Calculated properties

Task: estimate the PBE0-D3(BJ) result for the gas-phase reaction Se(NEtMe)2 + H2O → Se(NEtMe)(OH) + HNEtMe.
Answer: absolute wavenumber of the transition state's imaginary normal mode 152 1/cm, r‡(O···H), breaking 1.815 Å, r‡(Se···N), breaking 2.487 Å, transition-state N-H bond length (bond being formed) 1.021 Å and transition-state Se-O bond length (bond being formed) 2.022 Å

Task: estimate the RPBE-D3//r2SCAN+rVV10 result for HCOOH adsorbed on H-terminated 4H-SiC(0001), with one H on each top Si atom (molecular adsorption, coverage 1.02 nm⁻²) (remark: not checked against measurements).
Answer: binding energy to the surface (negative if bound) -0.18 eV

Task: estimate the r2SCAN-D4//ωB97X-D3(BJ) result for the protonolysis reaction PtCl₂(CO)₂ + CH₃CH(CH₃)OH → Pt(CH₃CH(CH₃)O)Cl(CO)₂ + HCl in the gas phase (remark: the same calculation in ωB97M-V missed its lab check on activation energies).
Answer: H(TS) − ΣH(isolated starting reactants) at 298 K for step 1 of 2 on the singlet path 90.3 kJ/mol

Task: estimate the ωB97M-V//ωB97X-D3(BJ) result for dissociative electron attachment to gas-phase GaHBr₂ yielding GaBr₂⁻ + H (remark: not checked against measurements).
Answer: Eth (thermochemical, 0 K) 0.00 eV

Task: estimate the r2SCAN ΔSCF on r2SCAN+rVV10 geometries result for a Hf atom (in Br4Hf; bonded to 4 Br, and to 4 W of the surface) of reacted HfBr4 (split into Br2Hf (on W) and 2 × Br (on W)) on bare W(110) (coverage 0.88 per nm²) (remark: its lab check passed, but had no case like this; its calibration, in a metal, may not carry over; other products may be lower; less sure for a transition metal in a compound).
Answer: Hf 4f7/2 core-electron binding energy (CEBE) from EF on a scale anchored to one measured line 15.07 eV

Q: What does r2SCAN + transition-state theory give for interstitial hydrogen in amorphous gallium zinc oxide (Ga:Zn = 2:1) (168-atom supercell, sample 7) (remark: a learned potential made the glass; the activation energy is too high, to judge by measurements)?
A: The log D (base 10, D in cm²/s) for the +1 charge state at 100 °C is -16.6, the log D (base 10, D in cm²/s) for the +1 charge state at 200 °C is -13.5, the log D (base 10, D in cm²/s) for the +1 charge state at 300 °C is -11.4 and the log D (base 10, D in cm²/s) for the +1 charge state at 400 °C is -9.9.

Q: What does r2SCAN+rVV10 give for one Ar atom in hydrogenated amorphous silicon carbonitride (SiCN:H) with 21% H (modelled as Si46N32C26H28) (at one cell's lowest site, centred 2.54 Å from the nearest atom of the undisturbed glass, closest contact Ar to H 2.57 Å, at rest) (remark: the glass is a bond-switching model)?
A: The Bader atomic charge Q(Ar) is -0.01 e, the largest single-atom displacement of the glass network is 0.04 Å and the ΔE_strain of the amorphous host is 0.00 eV.

Q: What does HSE06 on r2SCAN geometries give for an O atom (bonded to 3 In; to 4 In without the defect; 1.65 Å from the defect) at interstitial H (charge -1; as a hydroxyl; nearest metals In at 2.3 Å, In at 2.6 Å, In at 2.7 Å, In at 2.8 Å and In at 3.0 Å) in amorphous In₂O₃ (a-In₂O₃) (remark: such values missed their lab check; a learned potential made the glass; it may ionize in a larger cell; metals trap two of the electrons, and in HSE06 such forms are almost never as stable as charge +1; includes a lasting rearrangement of the glass)?
A: The NQCC C_Q for ¹⁷O is 2.45 MHz.

Task: estimate the optB86b-vdW result for a bilayer of α-In2Se3 (fourfold side up) on α-In2Se3 (fourfold side down) sliding from AbBcA BaCcB to AbBcA CbAaC stacking (under a vertical pressure of 0.5 GPa, sites lettered from the bottom, anions in capitals) (remark: not checked against measurements; a layer's own planes slip at some shifts, so it may keep its form only by symmetry).
Answer: unit-cell parameter frozen at the single-layer value 4.047 Å, change in the electrostatic potential offset (upper vacuum plateau minus lower) -72.1 mV and switchable vertical polarization in 2D (half the absolute difference in areal dipole density between the two states) 0.319 pC/m

Q: What does PBE0-D3(BJ)//ωB97X-D3(BJ) give for the reactant complex of the gas-phase oxidative addition Rh(EtCp) + SiH2Cl2 → Rh(SiH2Cl)(EtCp)Cl (triplet) (remark: not checked against measurements)?
A: The ΔH_298 with respect to the isolated reactants is -149.7 kJ/mol.

Task: estimate the r2SCAN + Kubo-Greenwood on PBEsol geometries result for Al₃Sc (amorphous) (rapidly cooled from the melt, vibrations excluded) (remark: this method missed its lab check on glasses; a learned potential made the glass).
Answer: zero-temperature resistivity 111 μΩ-cm

Task: estimate the RPBE on r2SCAN geometries result for C on N's site at the coherent twin boundary through the cations on (111) in TiN (space group Fm-3m) (remark: not checked against measurements; the reference site may not be converged).
Answer: segregation energy at the site closest to the fault plane (negative = bound) 0.078 eV and E_seg at the most stable site near the fault, negative for binding -0.017 eV

Task: estimate the rev-vdW-DF2 result for one Zn atom in Ir(111) (substitutional site, top surface layer).
Answer: vertical position of Zn above the clean surface's outermost atoms 0.26 Å, off-centre displacement of the zinc atom 0.26 Å, nearest Zn–Ir separation 2.78 Å, QTAIM charge of Zn 0.49 e and maximum relaxation distance of any host atom 0.04 Å

Task: estimate the r2SCAN result for an In atom (bonded to 5 O and 1 H; to 6 O without the defect; 2.02 Å from the defect) at an O vacancy holding one H (charge +1; as H on metal; the missing O was bonded to 2 In and 1 Ga; nearest metals Ga at 1.9 Å, In at 2.0 Å, In at 2.4 Å, Ga at 3.3 Å and Zn at 3.4 Å) in amorphous InGaZnO4 (cooled at 3 K/ps) (remark: such values missed their lab check, which had only other elements; a learned potential made the glass).
Answer: quadrupole coupling constant C_Q of ¹¹⁵In -154 MHz and electric field gradient asymmetry parameter 0.76

Q: What does rev-vdW-DF2//r2SCAN+rVV10 give for aniline adsorbed on α-cristobalite SiO₂(101) slab terminated with chlorine at 4.9 atoms/nm² (surface cell area 1.63 nm²) (remark: not checked against measurements)?
A: The non-dissociative adsorption energy (negative if bound) is -0.38 eV.

Q: What does PBE0-D3(BJ)/SMD//B3LYP-D4 give for the aqueous reaction H2O + [P(O)2(OH)(OP(O)(OH)2)]⁻ → H3PO4 + [P(O)2(OH)2]⁻ (undissociated molecules at 1 mol/L in pure water, no explicit solvent) (remark: checked against only a few measurements)?
A: The ΔG_rxn at 25 °C is 3.3 kJ/mol.

Task: estimate the optB88-vdW//rev-vdW-DF2 result for adsorbed CHNH on Rh(111) (remark: the same calculation in rev-vdW-DF2 missed its lab check).
Answer: formation energy relative to CH₄(g), NH₃(g) and H₂(g) 1.01 eV

Task: estimate the r2SCAN result for Si substituting for Mo at the coincidence interface of tetragonal MoSi2(110) with Ti-terminated TiN(111) (most stable site, one antisite atom per 0.71 nm², matched at 4:9 surface cells, rotated by 0.1°, TiN strained by 0.9% and 0.6%) (remark: an idealized interface, with no sites tried inside the TiN).
Answer: minimum Si-Si interatomic distance measured from the antisite atom 2.35 Å, d_min(Si-Ti) at the antisite atom 2.58 Å, d_min(Si-Mo) at the antisite atom 2.86 Å, Bader charge of the Si antisite -0.51 e, μ_Hirshfeld of the Si antisite 0.00 μ_B and V_Voronoi of the Si antisite atom 14.3 Å³

Task: estimate the B3LYP-D4/C-PCM result for the fifth transition state in the aqueous cleavage of the Ge-O bond of Ge(OH)2F-OSiH3 (a cluster model of SiGe's oxide) by HF (3 further explicit waters, etchant at 1 mol/L, associative path; at this point: Ge-O breaks).
Answer: Ge–O_LG distance (LG: leaving group) 2.665 Å and imaginary-mode frequency νi (magnitude) 58 1/cm

Q: What does r2SCAN give for an O atom (bonded to 4 Zn; 2.83 Å from the defect) at an O vacancy (charge +2; the missing O was bonded to 4 Zn; nearest metals Zn at 1.9 Å, Zn at 2.4 Å, Zn at 2.7 Å, Zn at 2.8 Å and Ga at 3.1 Å) in gallium zinc oxide (amorphous, 1 Ga per 5 Zn) (remark: not checked against measurements; a learned potential made the glass; includes a lasting rearrangement of the glass; without the cell's charged background, about 0.2 eV higher per unit of positive charge; with the core hole its sign may differ)?
A: The ΔEB(O 1s, initial state) with respect to the pristine-film O average is -0.25 eV and the defect-induced initial-state shift in the O 1s binding energy of the same atom is -0.21 eV.

Task: estimate the r2SCAN+rVV10 result for charge-compensated Al-doped tetragonal HfO₂ (P42/nmc) with Al on 6.25% of cation sites and vacancies on 1.56% of O sites (on a (111) polar-phase template at -1% epitaxial strain, in its own energetically favored orientation, one Hf₃₀Al₂O₆₃ quasirandom configuration) (remark: the tetragonal cell is distorted, and is tetragonal only on average).
Answer: average AIM (Bader) charge of Al 2.58 e, average AIM (Bader) charge of Hf 2.73 e and average AIM (Bader) charge of O -1.38 e

Q: What does HSE06 on r2SCAN geometries give for hexagonal ZnO (P63mc) with I substituting for 2.78% of the O atoms (1.2×10²¹ cm⁻³) (neutral dopants in a periodic supercell, undoped r2SCAN lattice parameters, without SOC) (remark: this method missed its lab check)?
A: The Fermi energy measured from the top of the valence band is 3.567 eV, the blue shift of the absorption edge is 1.198 eV, the optical effective mass of the conduction electrons is 0.434 mₑ and the unscreened plasma frequency is 1.93 eV.

Q: What does LAK on r2SCAN geometries give for an In atom (neighbours O at 2.07, 2.11, 2.16, 2.25 and 2.37 Å; nearest metal Zn at 3.15 Å; 6.42 Å from the defect) at an O vacancy holding one H (charge 0; as H on metal; the missing O was bonded to 3 Ga; nearest metals Ga at 1.8 Å, Ga at 2.0 Å, Ga at 2.3 Å, In at 2.9 Å and Zn at 3.1 Å) in a-In–Ga–Zn–O with cation ratio In:Ga:Zn = 1:4:1 (remark: a learned potential made the glass; the structure isn't a minimum in HSE06; this form is never the stable one in HSE06)?
A: The s contribution to the local spin moment in the PAW sphere is 0.001 electrons, the p contribution to the atom's net spin in its projector augmented-wave (PAW) sphere is 0.001 electrons and the net spin of d character in the atom's projector augmented-wave sphere is 0.000 electrons.

Task: estimate the PBEsol ΔSCF on r2SCAN+rVV10 geometries result for an N atom (in CH3N; bonded to C, and to 3 Ru of the surface) of the adsorbed product of the step NMe2* → NMe* + CH3* (earlier: NMe2 is adsorbed alone) on clean Ru(0001) (surface concentration Γ = 0.99 nm⁻²) (remark: its lab check passed, but had no case like this; the product may have lower forms).
Answer: N 1s core-electron binding energy (CEBE) from EF on a scale anchored to one measured line 398.08 eV

Task: estimate the r2SCAN result for the I2 stacking fault on (0001) in a random wurtzite Zn0.917Cd0.083O alloy (local composition same as the bulk alloy (unsegregated)) (remark: this method missed its lab check).
Answer: stacking fault energy (SFE) 70.5 mJ/m²

Task: estimate the DD-PBE0 on HSE06 geometries result for an Au–F defect pair (Au_Si–Fᵢ) in silicon (charge 0, spin 1, about Cs symmetry, nucleus: Au with 5 Si at 2.41 to 2.96 Å and 1 F at 2.50 Å, part of the defect, 2.41 Å from the atom with the most spin) (remark: transition-metal guests' couplings missed their lab check; the ground state is unsure; the orbital term is left out, and may be large).
Answer: ¹⁹⁷Au Fermi contact term a_iso -52.2 MHz and ¹⁹⁷Au hyperfine anisotropy parameter (A∥ − a_iso)/2 -7.49 MHz

Task: estimate the transition-state theory on r2SCAN+rVV10 (no better than guessing on published processes) result for the initial uptake of bis(cyclopentadienyl)dimethylhafnium after the inhibitor trimethoxy(propyl)silane (100 Pa; a full layer wherever it stays) on clean Cu(111) surface versus an a-HfO₂ surface with 6.7 OH groups per nm² (10 Pa precursor partial pressure) (remark: this method missed its lab check on sticking probabilities; first steps on ideal surfaces, not a film's selectivity; one patch of a glass that a learned potential made; the limits are for a further step that takes 1 s or no time; this approach missed its lab check on selectivity).
Answer: lower bound on the orders of magnitude by which uptake is faster on Cu(111) than on HfO₂ at 150 °C 35.7 and upper limit of log10 of the uptake rate on Cu(111) over that on HfO₂ at 150 °C 40.4

Q: What does r2SCAN on r2SCAN+rVV10 geometries give for the reaction P=O + H2O → P(OH)-OH of one molecule with one P=O bond in borophosphosilicate glass with three B and two P to 14 Si (modelled as Si28B6P4O75) (at one 1.45 Å bond picked for a low transition state, with the attacked P bonded to 4 O, and the double bond's O to 1 P) (remark: barely checked against measurements; the glass is a bond-switching model; other bonds change too; probably about 0.2 eV too low, to judge by coupled cluster on molecules; the highest of 2 saddles; includes the molecule's move from another atom, where it may react more easily; a higher saddle may lie on the way)?
A: The transition-state energy above the molecule's lowest state beside the bond is 0.67 eV.

Task: estimate the r2SCAN-D4//PBE0-D3(BJ) result for the gas-phase reaction Rh(MeCp)(chd) → Rh(cyclo[CH2CHCHCHCHCH])(MeCp) + H (chd: 1,3-cyclohexadiene) (remark: not checked against measurements).
Answer: molar enthalpy of reaction at 298 K 330.2 kJ/mol

Task: estimate the PBE0-D4//rev-vdW-DF2 result for solid Pr(C5HMe4)3 (C5HMe4 has SMILES Cc1c(C)c(C)[cH-]c1C) (molecular crystal, space group R3̄, Z = 2 in the primitive cell) (remark: the same calculation in rev-vdW-DF2 missed its lab check on differences between like compounds; melting and decomposition are ignored; this method overstates metal-organics' vapor pressures, on average over tenfold).
Answer: base-10 logarithm of the vapor pressure in Pa at 25 °C -3.7, base-10 logarithm of the vapor pressure in Pa at 200 °C 4.0, base-10 logarithm of the vapor pressure in Pa at 250 °C 5.3, base-10 logarithm of the vapor pressure in Pa at 300 °C 6.3 and sublimation point at 1 Torr 412 K

Q: What does transition-state theory on rev-vdW-DF2//r2SCAN+rVV10 give for the reaction C2H3O2* + H2O → AcOH + OH* at a full inhibitor layer of acetic acid (bound by AcOH + NH2* → C2H3O2* + NH3; 4.3 per nm²) on a-Si₃N₄ with 4.3 NH₂/nm² and 4.3 NH/nm² (cell footprint 1.16 nm², gas pressure set to 10 Pa) (remark: r2SCAN+rVV10 missed its lab check on layers' densities and losses; its edge-sharing tetrahedra may be unusually reactive; one patch of a glass that a learned potential made; the loss may only thin the layer; the saddle covers only part of the step; the slab has a lower form; the top comes before the co-reactant splits)?
A: The log10(r_net / s⁻¹) per site at 150 °C, competing reactions neglected is -4.9, the log10(r_net / s⁻¹) per site at 250 °C, competing reactions neglected is -4.0, the log10(r_net / s⁻¹) per site at 350 °C, competing reactions neglected is -3.4 and the log10(r_net / s⁻¹) per site at 450 °C, competing reactions neglected is -2.9.

Task: estimate the PBEsol + Boltzmann transport with a constant mean free path result for CoHf₂P (space group P2₁/m, no. 11) (r²SCAN meta-GGA geometry, axes labelled c, a, b from longest to shortest) (remark: the same calculation in r2SCAN missed its lab check).
Answer: single-band carrier concentration at 295 K from the absolute value of the mean RH 12.3 ×10²² cm⁻³ and Hall mobility μH at 295 K per nanometer of mean free path 0.346 cm²/(V s)